r²SCAN+rVV10 run on bare Ru(0001), Si atom (bonded to 3 O and C) of intact adsorbed Si(nPr)(OMe)3, coverage 0.63 per nm² finished: shortest Si-O bond distance = 1.63 angstrom, Si-O bond length (max) = 1.66 angstrom, d(Si–C) = 1.84 angstrom, z coordinate relative to the highest non-hydrogen atom of the slab without adsorbate = 3.1 angstrom